DFT results

With hybrid DFT (HSE06), we obtain for a Ga–Mg defect pair (Ga_Al–Mg_Al) in sapphire (Al2O3) (charge +1, spin 1, about C1 symmetry, nucleus: O with 4 Al at 1.88 to 2.05 Å, 7.2 Å from the atom with the most spin) a principal ¹⁷O hyperfine value (smallest in size) of 3.89 MHz, a principal ¹⁷O hyperfine value (middle in size) of 3.91 MHz, a principal ¹⁷O hyperfine value (largest in size) of -42.4 MHz and a core-polarization part of the isotropic ¹⁷O hyperfine coupling of 12.9 MHz.
With hybrid DFT (HSE06), we obtain for Al on Hf's site next to N on O's site in HfZrO4 (Pc) (polar orthorhombic phase, Hf and Zr in alternate (001) planes, charge +3, spin 1/2, on the O site with 2 Hf and 1 Zr at a mean 2.11 Å, about C1 symmetry, nucleus: O with 1 Al at 1.89 Å, 1 Hf at 2.15 Å and 2 Zr at 2.23 to 2.28 Å, 2.61 Å from the atom with the most spin) a principal ¹⁷O hyperfine value (smallest in size) of 1.03 MHz, a principal ¹⁷O hyperfine value (middle in size) of 1.26 MHz, a principal ¹⁷O hyperfine value (largest in size) of -4.75 MHz and a core-polarization part of the isotropic ¹⁷O hyperfine coupling of 1.27 MHz.
With hybrid DFT (HSE06), we obtain for a Hf–Mg defect pair (Hf_Ga–Mg_Ga) in beta-Ga2O3 (C2/m) (charge +1, spin 1/2, on the Ga site with 6 O at a mean 2.00 Å and the Ga site with 6 O at a mean 2.00 Å, about C1 symmetry, nucleus: O with 2 Ga at 1.81 to 1.82 Å and 1 Mg at 1.98 Å, 2.89 Å from the atom with the most spin) a principal ¹⁷O hyperfine value (smallest in size) of 0.11 MHz, a principal ¹⁷O hyperfine value (middle in size) of 0.28 MHz, a principal ¹⁷O hyperfine value (largest in size) of -14.4 MHz and a core-polarization part of the isotropic ¹⁷O hyperfine coupling of 3.82 MHz.
Calculations on a W–H defect pair (W_Hf–H_i) in monoclinic HfO2 (P2_1/c) (charge +1, spin 1, about C1 symmetry, nucleus: O with 1 W at 2.12 Å and 3 Hf at 2.15 to 2.27 Å, 2.12 Å from the atom with the most spin) with hybrid DFT (HSE06) yield a principal ¹⁷O hyperfine value (smallest in size) of 0.26 MHz, a principal ¹⁷O hyperfine value (middle in size) of 4.25 MHz, a principal ¹⁷O hyperfine value (largest in size) of -6.09 MHz and a core-polarization part of the isotropic ¹⁷O hyperfine coupling of 1.65 MHz.